First-principles data

| Compound | Symmetry | Case | Functional | Result |
|---|---|---|---|---|
| TiN | Fm-3m | A step (close-packed, with a square microfacet) on the N-ended (111) surface, unreconstructed, one layer high, from the vicinal (113) surface with terraces 4.3 Å wide, second lowest-energy edge termination in PBEsol at midway chemical potentials, whose least coordinated atom is Ti with 3 neighbours, with 1.3 fewer N atoms per period than the crystal and its terraces would have, for the Ti atom with 3 neighbours within 2.53 Å | PBEsol | displacement u_⊥ from the bulk lattice site (normal to the vicinal plane, positive outwards) -0.19 Å; mean bond strain with respect to the bulk crystal -6.1 %; mean energy of the filled d states (E_F set to zero) -2.73 eV |
| Ni2Al3 | P-3m1 | (0001) surface, D513 structure, 19.4 Å slab, relaxed in the 1×1 cell, cut between atomic planes 1.44 Å apart, with Al outermost on both sides, for the Ni atom 0.90 Å below the outermost atom | r2SCAN | atomic displacement along the outward surface normal from the bulk-truncated position 0.04 Å; magnitude of the lateral shift from the unrelaxed bulk position 0.00 Å; Bader charge -2.31 e; nearest Ni–Al separation 2.409 Å |
| Cu | Fm-3m, No. 225 | close-packed B-type step (triangular microfacet) on the (111) surface, 11-fold coordinated Cu atom (neighbors within 3.03 Å) on the stepped (775) surface with 13.8 Å wide terraces and unreconstructed single-layer steps | PBEsol | displacement u_⊥ from the bulk lattice site (normal to the vicinal plane, positive outwards) 0.03 Å; mean bond strain with respect to the bulk crystal 0.0 %; mean energy of the filled d states (E_F set to zero) -2.81 eV |
| Ir | Fm-3m, No. 225 | [011] step on the (100) surface, 10-fold coordinated Ir atom (neighbors within 3.25 Å) on the stepped (3 -1 1) surface with 4.1 Å wide terraces and unreconstructed single-layer steps | PBEsol | displacement u_⊥ from the bulk lattice site (normal to the vicinal plane, positive outwards) 0.06 Å; mean bond strain with respect to the bulk crystal -0.3 %; mean energy of the filled d states (E_F set to zero) -3.36 eV |